{"compound": "PbAs2Te4(10-1) surface", "space_group": "#12", "method": "r2SCAN+rVV10", "surface energy γ [J/m²]": 0.29}
{"compound": "SrZn2Sb2(01-11) surface", "space_group": "#164", "method": "r2SCAN", "surface energy γ [J/m²]": 0.33}
{"compound": "Zr2CoNiGeSb(0001) surface", "space_group": "#160", "system": "no spin", "method": "r2SCAN", "remark": "may be polar", "surface energy γ [J/m²]": 1.87}
{"compound": "NaBaAg", "space_group": "Cmcm", "system": "(010) surface", "method": "r2SCAN", "surface energy γ [J/m²]": 0.27}
{"compound": "Cu2Be9SnTe12(100) surface", "space_group": "#111", "method": "r2SCAN", "surface energy γ [J/m²]": 0.87}
{"compound": "Sn2As", "space_group": "P-3m1", "system": "(01-11) surface", "method": "r2SCAN+rVV10", "surface energy γ [J/m²]": 0.49}
{"compound": "tetragonal BiOCl(001) surface", "space_group": "#129", "method": "r2SCAN+rVV10", "surface energy γ [J/m²]": 0.22}
{"compound": "K2Ba2TeO6(010) surface", "space_group": "#15", "method": "r2SCAN", "surface energy γ [J/m²]": 0.63}
{"compound": "CdSc2O4(001) surface", "space_group": "#62", "method": "r2SCAN", "surface energy γ [J/m²]": 1.07}
{"compound": "ordered BiOI0.75Cl0.25(013) surface", "space_group": "#38", "method": "r2SCAN+rVV10", "surface energy γ [J/m²]": 0.45}
{"compound": "LiCoB4(211) surface", "space_group": "#55", "method": "r2SCAN", "surface energy γ [J/m²]": 1.86}
{"compound": "LiZn2AlS4", "space_group": "I-4", "system": "(110) surface", "method": "r2SCAN", "remark": "may be polar", "surface energy γ [J/m²]": 0.73}
{"compound": "Ba2Mn3GaAs4(010) surface", "space_group": "#21", "method": "r2SCAN", "surface energy γ [J/m²]": 0.59}
{"compound": "CuHgCdInS4(102) surface", "space_group": "#82", "method": "r2SCAN+rVV10", "surface energy γ [J/m²]": 0.58}
{"compound": "Li5Ni4GaTi2O12", "space_group": "C2", "system": "(001) surface", "method": "r2SCAN", "surface energy γ [J/m²]": 2.48}
{"compound": "LaPtSi2", "space_group": "Cmcm", "system": "(001) surface", "method": "r2SCAN", "surface energy γ [J/m²]": 1.23}
{"compound": "Gd2MnIrB4(101) surface", "space_group": "#11", "method": "r2SCAN+rVV10", "surface energy γ [J/m²]": 1.80}
{"compound": "SnTa2Se4(0001) surface", "space_group": "#166", "method": "r2SCAN+rVV10", "surface energy γ [J/m²]": 0.23}
{"compound": "Ca6Ta7N14", "space_group": "R-3", "system": "(0001) surface", "method": "PBEsol", "surface energy γ [J/m²]": 1.41}
{"compound": "ordered Na2.5Li0.5AlF6(0001) surface", "space_group": "#146", "method": "r2SCAN", "remark": "perhaps lowered by a distortion", "surface energy γ [J/m²]": 0.61}
{"compound": "Zr3Rh2IrIn3(10-10) surface", "space_group": "#174", "method": "LDA", "surface energy γ [J/m²]": 1.88}
{"compound": "Ta5Mo4B2", "space_group": "Cmmm", "system": "(101) surface", "method": "r2SCAN", "surface energy γ [J/m²]": 3.02}
{"compound": "GeAs(210) surface", "space_group": "#55", "method": "r2SCAN", "surface energy γ [J/m²]": 0.57}
{"compound": "KNi2In9(30-31) surface", "space_group": "#191", "system": "no spin", "method": "r2SCAN", "surface energy γ [J/m²]": 0.59}
{"compound": "Y3NbO7(011) surface", "space_group": "#20", "method": "r2SCAN", "surface energy γ [J/m²]": 0.87}
{"compound": "AlNbO3(0001) surface", "space_group": "#187", "method": "r2SCAN", "remark": "may be polar", "surface energy γ [J/m²]": 1.79}
{"compound": "rhombohedral FeF3(01-12) surface", "space_group": "#167", "method": "r2SCAN+U", "surface energy γ [J/m²]": 0.72}
{"compound": "Ca3WO6", "space_group": "P21/c", "system": "(001) surface", "method": "r2SCAN+U", "surface energy γ [J/m²]": 1.15}
{"compound": "PdPtSe2(012) surface", "space_group": "#47", "method": "r2SCAN", "surface energy γ [J/m²]": 0.71}
{"compound": "yuanjiangite (AuSn)", "system": "(21-30) surface plane", "method": "r2SCAN", "surface energy γ [J/m²]": 0.68}
{"compound": "BiPtSe(210) surface", "space_group": "#198", "method": "r2SCAN+rVV10", "surface energy γ [J/m²]": 0.76}
{"compound": "ScWN3(10-10) surface", "space_group": "#161", "method": "r2SCAN", "surface energy γ [J/m²]": 1.75}